First-principles data

With r2SCAN-D4/SMD//B3LYP-D4, we obtain for the edge-site SiH(OH)-Si bond of a Si10 cluster model of H-terminated Si(100), oxidized in water by H2O2 + F⁻ (microsolvated by 3 additional waters, 1 M etchant with its components preassociated, oxidation via a stepwise route) (remark: this method missed its lab check; the change with temperature is unreliable) a log10 of the Eyring rate per bond in s⁻¹ (80 °C, 1 mol/L of preassociated etchant) of 3.8.